DFT results

Calculations on the first transition state in the aqueous cleavage of the Si-O bond of Si(OH)F2-OH by HF with H3O⁺ (3 further explicit waters, etchant at 1 mol/L, its parts already together, associative path; at this point: Si-F forms) with ωB97M-V/SMD//B3LYP-D4 yield a bond order (Wiberg) of the Si–O linkage to the departing fragment of 0.80, an IAO charge on the central Si atom of 2.05 e, a leaving-oxygen IAO charge of -0.90 e and a Wiberg bond index of the forming Si–F bond of 0.14. Calculations on the second transition state in the aqueous cleavage of the Si-O bond of Si(OH)3-OSi(OH)F2 (a cluster model of SiO2) by acid hydrolysis with H3O⁺ (3 further explicit waters, etchant at 1 mol/L, associative path; at this point: H transfer) with ωB97M-V/SMD//B3LYP-D4 yield a bond order (Wiberg) of the Si–O linkage to the departing fragment of 0.41, an IAO charge on the central Si atom of 1.89 e and a leaving-oxygen IAO charge of -0.92 e. Calculations on aqueous Si(OH)3-OPO(OH)2 (before any attack on the bond shown by the dash) with ωB97M-V/SMD//B3LYP-D4 yield a bond order (Wiberg) of the Si–O linkage to the departing fragment of 0.63, an IAO charge on the central Si atom of 1.98 e, a leaving-oxygen IAO charge of -0.98 e, a HOMO energy level (E_HOMO) of -11.441 eV and an E_LUMO (possibly a diffuse state) of 0.511 eV. With ωB97M-V/SMD//B3LYP-D4, we obtain for the third intermediate in the aqueous cleavage of the Si-O bond of Si(OH)2-O in the ring Si(OH)2O(SiH2O)4 (a cluster model of SiO2) by water (3 further explicit waters, in pure water, associative path; at this point: adduct) a bond order (Wiberg) of the Si–O linkage to the departing fragment of 0.34, an IAO charge on the central Si atom of 1.88 e and a leaving-oxygen IAO charge of -0.85 e. With ωB97M-V/SMD//B3LYP-D4, we obtain for the first transition state in the aqueous cleavage of the Si-O bond of Si(CH(CH3)2)(OH)2-OSiH3 (a cluster model of a low-k film or a silane's monolayer) by acid hydrolysis with H3O⁺ (3 further explicit waters, etchant at 1 mol/L, associative path; at this point: Si-O forms and 2 H transfers) a bond order (Wiberg) of the Si–O linkage to the departing fragment of 0.47, an IAO charge on the central Si atom of 1.77 e, a leaving-oxygen IAO charge of -0.88 e and a Wiberg bond index of the forming Si–O bond of 0.33. With ωB97M-V/SMD//B3LYP-D4, we obtain for the third intermediate in the aqueous cleavage of the Si-O bond of SiF3-OSi(OSiH3)3 (a cluster model of SiO2) by HF (3 further explicit waters, etchant at 1 mol/L, associative path; at this point: adduct) a bond order (Wiberg) of the Si–O linkage to the departing fragment of 0.38, an IAO charge on the central Si atom of 2.00 e and a leaving-oxygen IAO charge of -0.83 e. Calculations on the first intermediate in the aqueous cleavage of the Si-O bond of Si(OSiH3)F2-OSiH3 (a cluster model of SiO2) by water (helped by H2PO4⁻) (3 further explicit waters, etchant at 1 mol/L, associative path; at this point: adduct) with ωB97M-V/SMD//B3LYP-D4 yield a bond order (Wiberg) of the Si–O linkage to the departing fragment of 0.72, an IAO charge on the central Si atom of 1.96 e and a leaving-oxygen IAO charge of -1.01 e. With ωB97M-V/SMD//B3LYP-D4, we obtain for the first intermediate in the aqueous cleavage of the Si-O bond of Si(OH)2F-OSiH3 (a cluster model of SiO2) by HF with acetic acid (3 further explicit waters, etchant at 1 mol/L, its parts already together, associative path; at this point: adduct) a bond order (Wiberg) of the Si–O linkage to the departing fragment of 0.69, an IAO charge on the central Si atom of 1.96 e and a leaving-oxygen IAO charge of -1.02 e.